DFT results

r2SCAN+DMFT at 600 K with a fixed double counting, paramagnetic predicts that MoMnSi in Pnma (double counting: fixed, bands: r2scan, kelvin: 600) has a DMFT gap in the paramagnetic phase of 0.0 eV, a largest long-lived local moment of the paramagnet along a single axis from dynamical mean-field theory of 1.64 Bohr magnetons and a max. local √⟨m_z²⟩ (DMFT) of 2.43 Bohr magnetons.